Sb on C's site in 4H-SiC (space group P63mc) (4H polytype, hexagonal (h) C site, neutral, 1 unpaired electron, 1e20 defects/cm³) was studied in HSE06 (partly with r2SCAN force constants) + T-matrix and Boltzmann transport (remark: the same calculation in r2SCAN missed its lab check; leaves out scattering by the defect's spin or reorientation; from a small supercell, whose images affect the defect strongly), where its avg. phonon-defect scattering rate (ΔM only, f = 2 THz) equals 1.4 ns⁻¹, its avg. phonon-defect scattering rate (ΔM only, f = 3 THz) equals 12 ns⁻¹, its avg. phonon-defect scattering rate (ΔM only, f = 4 THz) equals 87 ns⁻¹, its avg. phonon-defect scattering rate (ΔM only, f = 6 THz) equals 290 ns⁻¹, its avg. phonon-defect scattering rate (ΔM only, f = 8 THz) equals 78 ns⁻¹ and its avg. phonon-defect scattering rate (ΔM only, f = 12 THz) equals 75 ns⁻¹.
Within PBEsol (partly with r2SCAN force constants) + T-matrix and Boltzmann transport, Au on Ga's site in beta-Ga2O3 (space group C2/m) (octahedral Ga site, charge +2, no free-carrier scattering, 1e20 defects/cm³) (remark: the same calculation in r2SCAN missed its lab check on dopants that give free carriers; the longest shear waves are probably too slow) is found to have an avg. phonon-defect scattering rate (ΔM only, f = 1 THz) of 0.38 ns⁻¹.